Calculated properties

With PBE+D3, we obtain for Sn₃Si (P3m1) ((0001)-plane biaxial strain: -2%) an energy relative to the unstrained structure of 8.513 meV per atom and an average of the two in-plane principal stresses (tension taken as positive) of -2.084 GPa.
With GGA-PBEsol, we obtain for Mg₂SrN₂ (P4mm) (-1.5% strain along the [100] axis, no transverse cell relaxation) a static dielectric constant ε0 of 21.3.
With DFT-LDA, we obtain for SnRbCsF₆ (P3m1) a calculated band-gap energy of 5.60 eV.
With MACE-MPA-0 (machine-learned potential), we obtain for a free-standing 2D crystal of vanadium(IV) selenide (uniaxially strained by +1.5% along a shortest lattice vector) an energy relative to the unstrained structure of 1.257 meV per atom and a uniaxial membrane stress (negative in compression) of 0.817 N/m.
With GGA-PBE, we obtain for barium aluminum niobate (P4/mmm) an atomic volume of 13.2 Å3/atom.
With PBE+SOC, we obtain for elemental silicon (P6₃/mmc) a density of states within about 0.2 eV of the Fermi energy of 0.405 states/eV per atom.
Calculations on Y₅GaN₆ (P-6m2) with PBE0@PBE yield a calculated Eg (direct) of 2.618 eV.
With r2SCAN meta-GGA, we obtain for ReNbSi₄ (C2/m) (remark: doubtful: it includes the strain energy of another functional's geometry) an E_f of -0.41 eV/atom.